Task: estimate the rev-vdW-DF2 result for single potassium adatom on suspended monolayer NbS2 (1H polytype) without defects (at its adsorption site) (remark: the same calculation in r2SCAN+rVV10 missed its lab check).
Answer: out-of-plane distance from the center plane of the sheet 3.92 angstrom

Q: What does r2SCAN-D4//ωB97X-D3(BJ) give for the polar dissociation of an isolated VO(NH2) molecule to VO⁺ and NH2⁻ by electron impact (remark: not checked against measurements)?
A: The thermochemical onset at 0 K is 10.24 eV.